{"compound": "Zn3Se2S", "space_group": "Cc", "method": "DFT-r2SCAN", "electronic contribution to the dielectric constant from r2SCAN": 6.07}
{"compound": "tungsten trioxide (WO3)", "space_group": "P6mm", "method": "DFT-r2SCAN", "electronic contribution to the dielectric constant from r2SCAN": 5.01, "measured": "WO3 (P21/c): electronic permittivity 5 (300 K)"}
{"compound": "IrSiTe", "space_group": "Fdd2", "method": "DFT-r2SCAN", "electronic contribution to the dielectric constant from r2SCAN": 17.60}
{"compound": "PrCdPSe", "space_group": "P3m1", "method": "DFT-r2SCAN", "electronic contribution to the dielectric constant from r2SCAN": 9.17}
{"compound": "Tl2WO6", "space_group": "Aea2", "method": "DFT-r2SCAN", "electronic contribution to the dielectric constant from r2SCAN": 6.32}
{"compound": "Sc2MoN4", "space_group": "Pnma", "method": "DFT-r2SCAN", "electronic contribution to the dielectric constant from r2SCAN": 7.36}
{"compound": "Li4Mg2SiTe2", "space_group": "P-3m1", "method": "DFT-r2SCAN", "electronic contribution to the dielectric constant from r2SCAN": 7.07}
{"compound": "CsBaSr2Mg7Al9N16", "space_group": "P1", "method": "DFT-r2SCAN", "electronic contribution to the dielectric constant from r2SCAN": 4.85}
{"compound": "Hg2Ta2O7", "space_group": "Fd-3m", "method": "DFT-r2SCAN", "electronic contribution to the dielectric constant from r2SCAN": 6.17}
{"compound": "Pb5Hf4ZrO15", "space_group": "R3m", "method": "DFT-r2SCAN", "electronic contribution to the dielectric constant from r2SCAN": 5.33}
{"compound": "In2AlAs3", "space_group": "Cmc21", "method": "DFT-r2SCAN", "electronic contribution to the dielectric constant from r2SCAN": 10.20}
{"compound": "BaLuHO2", "space_group": "Imma", "method": "DFT-r2SCAN", "electronic contribution to the dielectric constant from r2SCAN": 4.21}
{"compound": "low-temperature monoclinic barium bismuthate", "space_group": "P21/c", "method": "DFT-r2SCAN", "electronic contribution to the dielectric constant from r2SCAN": 8.38, "measured": "BaBiO3 (C2/m): electronic permittivity 5.7"}
{"compound": "pyrochlore yttrium dititanate", "method": "DFT-r2SCAN", "electronic contribution to the dielectric constant from r2SCAN": 5.38}
{"compound": "BaLa2O4", "space_group": "P1", "method": "DFT-r2SCAN", "electronic contribution to the dielectric constant from r2SCAN": 3.74}
{"compound": "Bi3O4I", "space_group": "P4/mmm", "method": "DFT-r2SCAN", "electronic contribution to the dielectric constant from r2SCAN": 6.67}